Relaxed structures from a DFT study of atomic Cl adsorbed on Si-terminated NbSi2(10-12) precovered with 11.7 F per nm²

They can include metastable forms and reference structures, such as a clean host or a free molecule. Learned potentials proposed many of the starting structures, and made any amorphous part.

A slab (F18Nb27Si60), relaxed in rev-vdW-DF2 with the first 45 atoms held:
105
Lattice="14.3393 0 0 -4.658 10.7008 0 0 0 22.5" pbc="T T F"
Si 10.837 1.617 6
Si 6.56 2.243 6.037
Si -0.275 5.184 6
Si 9.787 5.81 6.037
Si 2.952 8.751 6
Si -1.325 9.377 6.037
Si 13.782 0.504 6.487
Si 2.67 4.071 6.487
Si 5.897 7.638 6.487
Nb 8.364 0.541 6.881
Si 4.105 1.081 6.863
Nb 11.592 4.108 6.881
Si 7.332 4.648 6.863
Nb 0.479 7.674 6.881
Si 10.559 8.215 6.863
Nb 0.284 2.986 7.313
Nb 3.511 6.553 7.313
Nb 6.738 10.12 7.313
Nb 1.702 0.082 7.744
Nb 4.929 3.648 7.744
Nb 8.156 7.215 7.744
Si 9.119 3.031 7.763
Si -1.993 6.598 7.763
Si 1.234 10.165 7.763
Si 12.238 1.901 8.138
Si 1.126 5.468 8.138
Si 4.353 9.035 8.138
Si 6.803 2.023 8.588
Si 2.526 2.649 8.626
Si 10.03 5.59 8.588
Si 5.753 6.216 8.626
Si -1.082 9.157 8.588
Si 8.981 9.783 8.626
Si 9.748 0.911 9.076
Si -1.364 4.478 9.076
Si 1.863 8.045 9.076
Nb 4.331 0.947 9.47
Si 0.071 1.487 9.451
Nb 7.558 4.514 9.47
Si 3.298 5.054 9.451
Nb 10.785 8.081 9.47
Si 6.525 8.621 9.451
Nb 10.589 3.393 9.901
Nb -0.523 6.96 9.901
Nb 2.704 10.526 9.901
Nb 12.001 0.478 10.283
Si 5.108 3.398 10.33
Nb 4.105 7.616 10.292
Si -2.782 10.561 10.33
Nb 0.898 4.074 10.385
Si 8.31 6.983 10.401
Si 8.202 2.302 10.684
Si 11.46 5.868 10.724
Si 0.331 9.431 10.776
Si 2.834 2.396 11.131
Si 12.84 3.06 11.249
Si 5.971 6.007 11.203
Si 9.203 9.53 11.205
Si 4.934 10.198 11.242
Si 1.736 6.645 11.265
Si 5.725 1.314 11.62
Si 8.951 4.873 11.663
Si -2.178 8.465 11.766
Nb 0.293 1.355 12.038
Nb 3.515 4.883 12.007
Si -0.698 5.512 12.035
Si 10.322 1.874 12.055
Nb 6.709 8.486 12.095
Si 2.497 9.036 12.067
Nb 6.597 3.762 12.392
Nb 3.435 0.22 12.502
Nb 9.797 7.345 12.522
Si 12.141 0.487 12.836
Nb 7.941 0.882 12.831
Nb 11.193 4.358 12.824
Si 4.34 7.68 12.89
Nb 0.115 7.994 12.938
Si 1.275 3.717 12.974
Si -3.65 9.981 13.321
Si -2.219 6.633 13.518
Si 8.963 3.253 13.565
F 4.713 3.6 13.631
Si 3.219 2.465 13.692
F 6.637 5.259 14.09
Si 2.913 6.203 14.088
Si 7.128 6.903 14.098
Si -0.799 2.038 14.159
Si 6.074 9.806 14.159
F 9.768 8.913 14.268
F 0.579 4.293 14.387
F 8.747 6.53 14.421
Si 5.015 0.046 14.545
F 12.401 3.245 14.476
F 1.421 6.849 14.462
F -2.437 10.085 14.493
F 4.594 10.596 14.453
F 6.589 0.681 14.622
F -1.306 7.399 14.723
F 0.809 9.156 14.823
F 3.039 2.714 15.279
F 3.429 5.858 15.563
F 6.608 7.163 15.594
F -0.523 1.592 15.667
F 6.56 9.821 15.683
F 4.546 0.436 16.021
